Simulation summary

hydrogen interstitial near the heterointerface of an amorphous HfO2 film on amorphous Al2O3, amorphous HfO2 layer, 4.5 Å away from interface 2, bonded to 1 oxygen when the charge is +1 and to 2 hafnium when it is -1 by HSE06 (remark: one site in one model; a metastable level; the H stays a proton, with its electrons on the stack's own atoms; this method missed its lab check) => defect level (+1/0) above EV of a-HfO2 4.79 eV, depth of the (+1/0) defect level below the conduction band edge of amorphous HfO2 0.77 eV, defect level (+1/0) above EV of a-Al2O3 4.53 eV, depth of the (+1/0) defect level below the conduction band edge of amorphous Al2O3 0.91 eV